NaNCO (R3m, #160) / HSE03 / computed largest spacing between adjacent energy levels near the Fermi level 5.641 eV / computed HOMO-LUMO energy gap ΔEHL 5.641 eV
LiH2N, Ni substituting for Li in a sheet, 12.5% Ni / hybrid DFT (HSE06) (remark: doubtful: the cells may differ in a second way, such as a distortion that only some of them made, so their differences needn't come from the stated change) / computed largest spacing between adjacent energy levels near the Fermi level 2.694 eV / computed HOMO-LUMO energy gap ΔEHL 2.694 eV
wurtzite ZnS / DD-RSH-CAM / computed largest spacing between adjacent energy levels near the Fermi level 4.009 eV / computed HOMO-LUMO energy gap ΔEHL 4.009 eV; vs experimental value: band gap 3.91 eV (2H, 2 K, gap at Gamma)
θ-Al2O3 (C2/m), Rh substituting for Al (6-fold site), 1 in 24 / DSH / computed largest spacing between adjacent energy levels near the Fermi level 7.579 eV / computed HOMO-LUMO energy gap ΔEHL 7.579 eV; vs experimental value: undoped Al2O3 (θ, C2/m): band gap 7.4 eV
In3GaAl4P8 (P3m1) / hybrid DFT (HSE06) / computed largest spacing between adjacent energy levels near the Fermi level 1.667 eV / computed HOMO-LUMO energy gap ΔEHL 1.667 eV
GeSiN2O (Pc, #7) / DSH / computed largest spacing between adjacent energy levels near the Fermi level 5.785 eV / computed HOMO-LUMO energy gap ΔEHL 5.785 eV
P2WO8, nitrogen on the phosphorus site in a sheet, 1 in 6 / HISS / computed largest spacing between adjacent energy levels near the Fermi level 3.554 eV / computed HOMO-LUMO energy gap ΔEHL 3.554 eV
Ga4Al2P3As3 (Pm, #6) / hybrid DFT (HSE06) / computed largest spacing between adjacent energy levels near the Fermi level 1.933 eV / computed HOMO-LUMO energy gap ΔEHL 1.933 eV
V4Co5Sb5 (I-4, #82), zirconium on the vanadium site, 1 in 8 / DFT (r2SCAN) / computed largest spacing between adjacent energy levels near the Fermi level 0.832 eV / computed HOMO-LUMO energy gap ΔEHL 0.000 eV
Zr3GeO8 (I-42m, #121), calcium on the zirconium site (8-fold site), 1 in 6 / DD-r2SCANH (remark: doubtful: the run may have ended in a false, metastable or unconverged electronic or spin state) / computed largest spacing between adjacent energy levels near the Fermi level 5.019 eV / computed HOMO-LUMO energy gap ΔEHL 0.000 eV
LiNbO3-type ZnSnO3 / DD-RSH-CAM / computed largest spacing between adjacent energy levels near the Fermi level 4.536 eV / computed HOMO-LUMO energy gap ΔEHL 4.536 eV; vs experimental value: band gap 3.4 eV
Ga5PSb4 (I-4), Si substituting for Ga (next to 4 Sb), 1 in 20 / hybrid DFT (HSE06) / computed largest spacing between adjacent energy levels near the Fermi level 0.938 eV / computed HOMO-LUMO energy gap ΔEHL 0.000 eV
BeCu2Cl4 (I-42m, #121), neutral interstitial copper, 35-atom cell / GW (G₀W₀@r2SCAN) (remark: doubtful) / computed largest spacing between adjacent energy levels near the Fermi level 1.600 eV
Zn6SSe5 (Pmm2, #25), neutral oxygen interstitial defect, 24-atom cell / AM05 / computed largest spacing between adjacent energy levels near the Fermi level 1.150 eV / computed HOMO-LUMO energy gap ΔEHL 1.150 eV
CsPbBr3 (Cmcm, #63) / hybrid DFT (HSE06) / computed largest spacing between adjacent energy levels near the Fermi level 3.597 eV / computed HOMO-LUMO energy gap ΔEHL 3.597 eV
Zn3Al2Sn3N8 (P-4, #81), scandium on the aluminum site (site 2 of 2), 1 in 4 / hybrid DFT (HSE06) / computed largest spacing between adjacent energy levels near the Fermi level 1.950 eV / computed HOMO-LUMO energy gap ΔEHL 1.950 eV
CaF2 (Pnma), Ce substituting for Ca, 1 in 8 / DFT (r2SCAN) / computed largest spacing between adjacent energy levels near the Fermi level 8.006 eV / computed HOMO-LUMO energy gap ΔEHL 0.017 eV; vs experimental value: undoped CaF2 (Fm-3m): band gap 12.0 eV (298 K)
thenardite-type Cd2SiO4, neutral silicon vacancy, 28-atom cell / DFT-PBEsol / computed largest spacing between adjacent energy levels near the Fermi level 0.577 eV / computed HOMO-LUMO energy gap ΔEHL 0.186 eV
WMoS3Se (Cm) / HSE06+D3(BJ) / computed largest spacing between adjacent energy levels near the Fermi level 1.354 eV / computed HOMO-LUMO energy gap ΔEHL 1.354 eV
AcHgO6I (P312, #149), neutral interstitial mercury, 27-atom cell / B1WC / computed largest spacing between adjacent energy levels near the Fermi level 1.864 eV / computed HOMO-LUMO energy gap ΔEHL 1.864 eV
Al3BP3As (Pmm2, #25), silicon on the phosphorus site (next to 2 Al and 2 B), 1 in 12 / GW (G₀W₀@HSE06) / computed largest spacing between adjacent energy levels near the Fermi level 0.618 eV / computed HOMO-LUMO energy gap ΔEHL 0.618 eV
Sn2Bi3InSe8 (C2/m, #12) / DFT (LDA) / computed largest spacing between adjacent energy levels near the Fermi level 0.241 eV / computed HOMO-LUMO energy gap ΔEHL 0.241 eV
Ba2AlSiP (P-1, #2) / GAM / computed largest spacing between adjacent energy levels near the Fermi level 0.314 eV / computed HOMO-LUMO energy gap ΔEHL 0.314 eV
YInSe3 (P3m1, #156), neutral selenium vacancy (next to 1 In), 35-atom cell / evGW@r2SCAN / computed largest spacing between adjacent energy levels near the Fermi level 2.359 eV / computed HOMO-LUMO energy gap ΔEHL 2.359 eV